Calculated properties

We ran PBE on Re3N7 in P-421m (no spin) and found that its theoretical band gap is 0.91 eV.
We ran r2SCAN+rVV10 on CF2NSc3 in #11 and found that its theoretical band gap is 0.71 eV.